DFT results

When (Lu, Ta)-codoped t-Hf0.5Zr0.5O2 (P42/nmc) with dopants on 3.12% and 3.12% of cation sites, respectively (fully relaxed Hf15Zr15LuTaO64 supercell, one special quasi-random structure) is calculated with r²SCAN (remark: the same calculation in r2SCAN+rVV10 missed its lab check), the energy relative to the polar o-phase (Pca2_1) is 53.0 meV per formula unit.
When wurtzite GaN with Sc on 50% of the cation sites ((0001) film at +3% biaxial strain, one quasi-random Ga24Sc24N48 cell, uniform polarization reversal through the layered hexagonal structure) is calculated with GGA-PBEsol (remark: the same calculation in r2SCAN+rVV10 missed its lab check; real films switch at far lower fields), the E_c (intrinsic, max. path slope, forward) is 6.8 MV/cm and the intrinsic switching field from the maximum slope of the energy path, backward is 6.7 MV/cm.